First-principles data

* LiNbO2 (P63/mmc): TPSS calculated band gap 1.71 eV
* Be$_{8}$CoIrAl$_{2}$ (No. 115), 1 + 1 superlattice: mBJ calculated band gap 0.53 eV
* Ag3Al (Pmmn): OFR2 calculated band gap 0.00 eV
* ordered Cs$_{0.75}$Rb$_{0.25}$SnSb (No. 8): r2SCAN-L calculated band gap 0.40 eV